Calculated properties

Calculations on rhombohedral In₂Al₃N₂Sb₃ (#160) with DFT-PBEsol yield an E_f of 0.1 eV/atom.
Calculations on RhNi2AgAl4 (P4/mmm) with hybrid DFT (HSE06) yield an E_f of -0.6 eV/atom.
With DFT (LDA), we obtain for orthorhombic CuBiTe (#31) an E_f of 0.0 eV/atom.
Calculations on monoclinic Cu₄Zn₂Sn₂SeS₇ (#6) with DFT (r2SCAN) yield an E_f of -0.6 eV/atom.
With r²SCAN+D3(BJ), we obtain for monoclinic Ti₂Pt₂S₃Se₅ (#6) an E_f of -0.9 eV/atom.
With hybrid DFT (HSE06), we obtain for tetragonal Ca₂LaInN (#123) an E_f of -0.8 eV/atom.
With PET-MAD-S 1.6 (machine-learned potential), we obtain for tetragonal BaZnGaSi₂ (#119) an E_f of -0.3 eV/atom.
With BEEF-vdW, we obtain for monoclinic RbLiMg₃O₄ (#8) an E_f of -2.3 eV/atom.
Calculations on Ni2In-type CaF₂ with hybrid DFT (HSE06) (remark: doubtful: it includes the strain energy of another functional's geometry) yield an E_f of -3.9 eV/atom. As measured, CaF2 (Fm-3m) has a formation enthalpy of -4.2134 eV/atom.
With DFT-PBEsol, we obtain for Au4SnSiBi4 (Pm) an E_f of 0.0 eV/atom.
Calculations on ZnHg3S4 (Amm2) with hybrid DFT (HSE06) yield an E_f of -0.4 eV/atom.
Calculations on rhombohedral Ga₄AlPSb₄ (#160) with TPSS (remark: doubtful: it includes the strain energy of another functional's geometry) yield an E_f of -0.1 eV/atom.